With LAK on r²SCAN geometries, we obtain for a Ga atom (neighbours O at 1.83, 1.89, 1.91 and 1.96 Å; nearest metal Ga at 3.00 Å; 1.88 Å from the defect) at an O vacancy (charge +1; the missing O was bonded to 3 Ga; nearest metals Ga at 1.6 Å, Ga at 1.9 Å, Ga at 2.3 Å, Ga at 3.0 Å and Ga at 3.7 Å) in amorphous Ga2O3 (remark: not checked against measurements; a learned potential made the glass; the isotropic part lacks core polarization; this form is never the stable one in HSE06) a ⁶⁹Ga Fermi-contact hyperfine constant of 329 MHz, a principal ⁶⁹Ga hyperfine coupling constant of smallest magnitude of 305 MHz, an intermediate-magnitude ⁶⁹Ga A-tensor principal component of 307 MHz and a largest-magnitude principal value of the ⁶⁹Ga hyperfine tensor of 374 MHz.